{"compound": "a-HfO₂ slab with 6.7 surface OH per nm²", "system": "reaction C4H7O2* + H2O → nPrCOOH + OH* at a full inhibitor layer of butanoic acid (bound by nPrCOOH + OH* → C4H7O2* + H2O; 5.0 per nm²), cell footprint 1.19 nm², gas pressure set to 10 Pa", "method": "transition-state theory on r²SCAN+rVV10", "remark": "this method missed its lab check on layers' densities and losses; an upper limit; one patch of a glass that a learned potential made; the adsorbed product is no minimum; the loss may only thin the layer; the products lie above the transition state; the saddle covers only an earlier part of the step; the saddle may be that of another motion; the top comes before the co-reactant splits; with estimated vibrations", "log10 of the site-normalized net reaction rate in s⁻¹ at 150 °C, with competing channels neglected": -7.6, "log10 of the site-normalized net reaction rate in s⁻¹ at 250 °C, with competing channels neglected": -4.9, "log10 of the site-normalized net reaction rate in s⁻¹ at 350 °C, with competing channels neglected": -3.0, "log10 of the site-normalized net reaction rate in s⁻¹ at 450 °C, with competing channels neglected": -1.6}